{"formula": "uncovered (110) face of tungsten", "case": "surface W atom (bonded to H and 10 W, and to Si of the adsorbate; level with the adsorbate-free surface's top heavy atom; one of 3 alike) beside intact adsorbed SiH3(NiPr2), adsorption density 0.88 nm⁻²", "xc": "RPBE ΔSCF on r²SCAN+rVV10 geometries", "remark": "its lab check passed, but had no case like this; partly dissociated, with a bond stretched by over 18%; at best metastable, as a reacted form is lower", "W 4f7/2 binding energy (referenced to the Fermi level, calibrated to one measured line) [eV]": 31.09, "W 4f7/2 relative binding energy (substrate line set to zero) [eV]": -0.30}